Calculated properties

We ran GW (G0W0@r2SCAN) on tetragonal ordered Mg0.5Zn0.5Se [I-42d, No. 122] and found that its calculated least direct gap is 3.67 eV, its quasiparticle weight at valence top is 0.79, its quasiparticle weight at conduction bottom is 0.82, its calculated band gap with spin-orbit coupling is 3.55 eV and its calculated least direct gap with spin-orbit coupling is 3.55 eV.
When monoclinic CoTiI6 [C2/m, No. 12] is calculated with HSE06 hybrid DFT, the calculated least direct gap is 1.64 eV and the calculated band gap with spin-orbit coupling is 1.46 eV.
When rhombohedral NaTi2V3O12 [R-3c, No. 167] is calculated with HSE06 hybrid DFT, the calculated least direct gap is 3.79 eV and the calculated band gap with spin-orbit coupling is 3.59 eV.
When Lu2Ti4O11 [C2/c] is calculated with GW (G0W0@r2SCAN), the calculated least direct gap is 5.08 eV, the quasiparticle weight at valence top is 0.74, the quasiparticle weight at conduction bottom is 0.74, the calculated band gap with spin-orbit coupling is 5.05 eV and the calculated least direct gap with spin-orbit coupling is 5.05 eV.
When NaMoO(P2O7) [P212121] is calculated with HSE06 hybrid DFT, the calculated least direct gap is 3.33 eV.
We ran HSE06 hybrid DFT on monoclinic Pd2As2O7 [C2/m, No. 12] and found that its calculated least direct gap is 2.64 eV and its calculated band gap with spin-orbit coupling is 2.63 eV.
We ran GW (G0W0@r2SCAN) on tetragonal PZT 50/50 [P4mm, No. 99] and found that its calculated least direct gap is 4.29 eV, its quasiparticle weight at valence top is 0.77, its quasiparticle weight at conduction bottom is 0.83, its calculated band gap with spin-orbit coupling is 3.61 eV and its calculated least direct gap with spin-orbit coupling is 3.98 eV.
When orthorhombic Ca2VO4 [Pbam, No. 55] is calculated with HSE06 hybrid DFT, the calculated least direct gap is 3.29 eV.
We ran r2SCAN meta-GGA on cubic Ra2AgIO6 [Fm-3m, No. 225] and found that its calculated least direct gap is 0.86 eV and its calculated band gap with spin-orbit coupling is 0.84 eV.
We ran r2SCAN+rVV10 on triclinic KTlHg2Cl8 [P-1, No. 2] and found that its calculated least direct gap is 2.39 eV and its calculated band gap with spin-orbit coupling is 2.25 eV.
When orthorhombic AcMnO2S [Cmcm, No. 63] is calculated with r2SCAN meta-GGA, the calculated least direct gap is 2.15 eV and the calculated band gap with spin-orbit coupling is 2.10 eV.
When Tl2FePd3S6 [P-3m1] is calculated with HSE06 hybrid DFT, the calculated least direct gap is 0.97 eV and the calculated band gap with spin-orbit coupling is 0.88 eV.